gaseous InMe2(NHMe), name: dimethyl(methylamido)indium; ωB97M-V//ωB97X-D3(BJ); change in the cation's energy on relaxing from the neutral's geometry: -0.59 eV
a free-standing (111) film of 3 cation layers cut from polar orthorhombic (Pca21) ZrO2, polar axis c, with 4 × (O replaced by 2 F) on each face per 46 Å² cell; one-shot HSE06 on r2SCAN+rVV10 orbitals and geometries (remark: not checked against measurements); energy of the crystal that it was cut from relative to the bulk monoclinic (P21/c) phase: 62.4 meV per cation
amorphous In-Ga oxide (In:Ga = 1:1), 36 In atoms, defect-free, quenched sample 1; r2SCAN with semicore states (remark: such values missed their lab check, which had only other elements; a learned potential made the glass); mean size of the quadrupole coupling C_Q of ¹¹⁵In (over all): 232 MHz; mean size of the quadrupole coupling C_Q of ¹¹⁵In (over the 13 bonded to 5 O): 256 MHz; mean size of the quadrupole coupling C_Q of ¹¹⁵In (over the 20 bonded to 6 O): 216 MHz
a-InGaZnO4 (cooling rate 270 K/ps), Ga atom (bonded to 4 O; 3.45 Å from the defect) at interstitial H (charge +1; as a hydroxyl; nearest metals Ga at 2.4 Å, Zn at 2.4 Å, Zn at 2.6 Å, Zn at 2.9 Å and Zn at 3.2 Å); r2SCAN (remark: such values missed their lab check; a learned potential made the glass); quadrupole coupling C_Q of ⁷¹Ga: 16.2 MHz; field-gradient asymmetry η: 0.31
amorphous multicomponent oxide with In, Ga and Zn cations in a mole ratio of 1:4:1, O atom (neighbours Ga at 1.86 Å (which has 4 O), Ga at 1.88 Å (3 O), Zn at 2.12 Å (4 O), Ga at 2.19 Å (5 O); 3.27 Å from the defect) at an O vacancy (charge +1; the missing O was bonded to 1 In and 3 Ga; nearest metals Ga at 1.8 Å, Ga at 2.1 Å, Ga at 2.5 Å, In at 2.5 Å and Ga at 3.2 Å); LAK on r2SCAN geometries (remark: a learned potential made the glass; this form is never the stable one in HSE06); net s spin on the atom (in its PAW sphere): 0.004 electrons; net p spin on the atom (in its PAW sphere): 0.044 electrons
4H-SiC in No. 186, O interstitial defect (O(i)), 4H polytype, charge +1, spin 1/2, about Cs symmetry, nucleus: Si with 1 O at 1.76 Å and 3 C at 1.83 to 1.86 Å, 2.55 Å from the atom with the most spin, mean of 2 alike; HSE06 (remark: the isotropic part lacks core polarization); isotropic ²⁹Si hyperfine coupling a: -22.5 MHz; axial ²⁹Si hyperfine coupling b (A∥ = a + 2b): -1.75 MHz
monoclinic HfO2 in P21/c, interstitial O, charge 0, at a 3-fold site of O, C1 symmetry, atom: the defect's O, with 1 O and 3 Hf as neighbours; r2SCAN; on-site force constant (stiffest axis, with all other atoms held): 27.1 eV/Å²; on-site force constant (middle axis, with all other atoms held): 10.3 eV/Å²; on-site force constant (softest axis, with all other atoms held): 4.78 eV/Å²
transition state of the gas-phase reaction Ru(cyclo[CHCHCHCHN])(EtCp) + C6H5OH → Ru(OC6H5)(EtCp) + cyclo[CHCHCHCHNH], singlet path; second reactant: a molecular model of a phenolic hydroxyl; surface modeled: an oxidised carbon mask, or a resist; ωB97X-D3(BJ); magnitude of the imaginary frequency: 1087 cm-1; total Hirshfeld charge on the first reactant's atoms: 0.15 e
organosilicate glass (SiCOH) with CH2 as a quarter of its bridges (modelled as Si32C16O48H32), reaction Si-O + NH3 → Si-NH2 + H-O of one molecule with one Si-O bond, lowest found in a search over such bonds; r2SCAN+rVV10 (remark: this method missed its lab check on reaction energies; the glass is a bond-switching model); reaction energy (from the free gas and the empty glass, negative if favourable): 0.15 eV
CCH2CH2CO* → CCHCH2CO* + H* on Ru(0001); optB88-vdW//rev-vdW-DF2 (remark: not checked against measurements); reaction energy (each species adsorbed separately): 0.06 eV
gaseous CoOBr2, name: dibromooxocobalt; B2GP-PLYP-D3(BJ)//ωB97X-D3(BJ) (remark: not checked against measurements; the double hybrid and the other functionals disagree); adiabatic electron affinity: 5.39 eV
(Gd, Nb) co-doped monoclinic ZrO2 (P21/c) with 12.5% Gd and 12.5% Nb on the cation sites, fully relaxed, single Zr24Gd4Nb4O64 SQS; LDA (remark: not checked against measurements); shortest edge of the pseudocubic cell: 5.097 Å; middle edge of the pseudocubic cell: 5.212 Å; longest edge of the pseudocubic cell: 5.237 Å
amorphous In-Ga-Zn oxide (In:Ga:Zn = 1:1:2), O atom (neighbours Zn at 1.94 Å (which has 4 O), Zn at 2.10 Å (5 O), In at 2.18 Å (5 O), In at 2.30 Å (6 O)), defect-free, quenched sample 3, 1 eV broadening, energy scale calibrated to ZnO's measured peak; r2SCAN with half a core hole (remark: such values missed their lab check; a learned potential made the glass); onset of the O K-edge absorption (where the cross-section reaches 0.25 Mb): 531.27 eV; centroid of the O K-edge absorption (over 528 to 548 eV): 538.19 eV; peak energy of the O K-edge absorption (1st of 2 peaks): 533.0 eV; peak energy of the O K-edge absorption (2nd of 2 peaks): 538.1 eV
gas-phase dissociative ionization e⁻ + SiPh → Si⁺ + Ph + 2 e⁻; PBE0-D3(BJ)//ωB97X-D3(BJ) (remark: not checked against measurements); thermochemical threshold energy at 0 K: 11.72 eV
gaseous Ge(SiMe3)Cl3⁺, doublet, cation of: trichloro(trimethylsilyl)germane; ωB97X-D3(BJ); zero-point energy: 3.150 eV
Si(CH3)(OH)2-OSiH3 + H2O reaction (aqueous, NH3-assisted, Si-O cleavage, low-k OSG cluster model), 3 added explicit waters, c(etchant) = 1 mol/L, along the associative path; LC-ωPBE-D3(BJ)/SMD//B3LYP-D4 (remark: this method missed its lab check; the change with temperature is unreliable); log10 of the Eyring rate per bond in s⁻¹ (80 °C, 1 mol/L of etchant): 0.7
F-43m SiGe containing 3.7×10²⁰ cm⁻³ of P_Si defects (1.56% of Si sites), periodically doped ordered alloy, neutral impurities, r2SCAN cell parameters from before doping, excluding SOC; r2SCAN (remark: not checked against measurements); Fermi level above the conduction band edge: 0.136 eV
amorphous multicomponent oxide with In, Ga and Zn cations in a mole ratio of 1:3:2, Ga atom (bonded to 4 O; 3.59 Å from the defect) at interstitial H (charge +1; as a hydroxyl; nearest metals Ga at 2.3 Å, Zn at 2.4 Å, Ga at 3.3 Å, Zn at 3.3 Å and Zn at 3.4 Å); HSE06 on r2SCAN geometries (remark: such values missed their lab check; a learned potential made the glass); quadrupole coupling C_Q of ⁷¹Ga: -13.3 MHz
monoclinic P21/c ZrO2 with 6.25% cation-site In doping and 1.56% of O sites vacant for charge compensation, fully relaxed, single Zr30In2O63 SQS; r2SCAN (remark: not checked against measurements); energy relative to the polar Pca21 phase: -47.9 meV per formula unit
the aqueous cleavage of the In-O bond of In(OH)F(H2O)-OIn(OH)2(H2O) (a cluster model of In2O3) by OH⁻, 3 further explicit waters, etchant at 1 mol/L, hydrolysis; LC-ωPBE-D3(BJ)/SMD//B3LYP-D4 (remark: this method missed its lab check; the metal has fewer neighbors than in many solids, so may react far more easily than its film; the metal may hold too few waters; ωB97M-V's barriers on metals are below measured ones; forms with a further bridge, which can be much lower, were left out); Gibbs energy barrier at 25 °C (largest rise from the reactants or any minimum reached first): 33.1 kJ/mol; log10 of the Eyring rate per bond in s⁻¹ (25 °C, 1 mol/L of etchant): 7.0
B-substituted GaAs (F-43m, Ga-site dopant fraction 6.25%, dopant concentration 1.4×10²¹ cm⁻³), neutral dopants in a periodic supercell, undoped r2SCAN lattice parameters, without SOC; TASK on r2SCAN geometries (remark: not checked against measurements); dopant scattering potential for electrons (rms matrix element times cell volume, between states 1.11 Å⁻¹ apart and 0.41 eV from the band edge): 32 eV Å³
the gas-phase reaction HfCp2Me2 + H2O → HfCpMe2(OH) + CpH; PBE0-D3(BJ) (remark: not checked against measurements); reaction enthalpy at 298 K: 23.9 kJ/mol; reaction entropy at 298 K and 1 bar: 57 J/(mol K)
gas-phase dissociative electron attachment e⁻ + SiH3(SMe) → SiH2(SMe) + H⁻; CCSD(T)//ωB97X-D3(BJ) (remark: not checked against measurements); thermochemical threshold energy at 0 K: 3.08 eV
TiCl4 + SiCl3 → TiCl3 + SiCl4 (abstraction, gas phase); CCSD(T)//ωB97X-D3(BJ) (remark: the same calculation in ωB97M-V missed its lab check on transition metals' reaction enthalpies); reaction enthalpy at 298 K: -85.9 kJ/mol